r²SCAN+rVV10 run on Ru 6-atom cluster supported on TiN(111) with a complete NH layer occupying the next layer of N sites (remark: an idealized termination; this method missed its lab check; reactions weren't searched for, so a lower one may exist) finished: relative energy of the surface-bond-cleaving geometry versus the lowest-lying intact geometry = -1.42 eV
r²SCAN+rVV10 run on a 2-atom Ru cluster on monolayer WSe2 (remark: this method missed its lab check; reactions weren't searched for, so a lower one may exist) finished: relative energy of the surface-bond-cleaving geometry versus the lowest-lying intact geometry = -2.37 eV